DFT results

Hf2Ru2VN5 (I4/mmm), on the lattice of Hf2Ti2VN5 | PW91 | spin polarization ratio near the Fermi energy 34.48 % | maximum local spin moment 0.920 μ_B
tetragonal CdCo2O3 (#119) | PBE (remark: not the ground state) | spin polarization ratio near the Fermi energy -83.14 % | maximum local spin moment 2.526 μ_B
LaNdCuO4 (I4mm) | r²SCAN | spin polarization ratio near the Fermi energy 88.63 % | maximum local spin moment 2.537 μ_B
hexagonal TiPt6Si6 (#191), at 10 GPa | SCAN | spin polarization ratio near the Fermi energy 7.64 % | maximum local spin moment 0.583 μ_B